Mg₃SnSTe₂Se (space group Cm) was studied in MN15, where its median energy of optical excitations equals 5.949 eV.
Within HSE06, KAsF₄ (space group C2) is found to have a median energy of optical excitations of 12.57 eV.
Within r2SCAN, Ag₂CuVTe₄ (space group P4̄2m) is found to have a median energy of optical excitations of 2.993 eV.
ScInCrO₆ (space group Fmm2) was studied in r2SCAN, where its median energy of optical excitations equals 5.635 eV and its E_mix (ref. In₂CrO₆ and Sc₂CrO₆, both I4̄2m) equals 15.68 meV atom⁻¹.
CdMgZn3O5 (space group P1) was studied in HSE06, where its median energy of optical excitations equals 9.583 eV.
LiTiIrSn (space group F4̄3m) was studied in SCAN+rVV10, where its median energy of optical excitations equals 3.512 eV.
BaRa₂Al₃Si₃H₃ (space group R3) was studied in HSE06, where its median energy of optical excitations equals 3.565 eV and its E_mix (ref. RaAlSiH and BaAlSiH, both P3m1) equals 1.832 meV atom⁻¹.
Within TM, ThTlAuSe₃ (space group Cmcm) is found to have a median energy of optical excitations of 3.991 eV.
Within TASK, BaAu2GeS2Se2 (space group P21212) is found to have a median energy of optical excitations of 6.311 eV.
Within BEEF-vdW, GaGeS₃ (space group P3̄1m) is found to have a median energy of optical excitations of 5.074 eV.
Sr₃Al₃Ge₂NbO₁₄ (space group P321) was studied in DD-PBE0, where its median energy of optical excitations equals 13.10 eV.
IrRh3P8 (space group P1) was studied in v2-sregTM, where its median energy of optical excitations equals 3.571 eV.
ordered BaSi₀.₇₅Ge₀.₂₅N₂ (space group P4̄) was studied in r²SCAN50, where its median energy of optical excitations equals 11.43 eV.
Within PBEsol, PbTi3O7 (space group P21/m) is found to have a median energy of optical excitations of 5.587 eV.
AuCuS₄ (space group P2/c) was studied in r2SCAN, where its median energy of optical excitations equals 1.495 eV.
Within PBEsol, lutetium tungstate (space group C2/c) is found to have a median energy of optical excitations of 7.613 eV.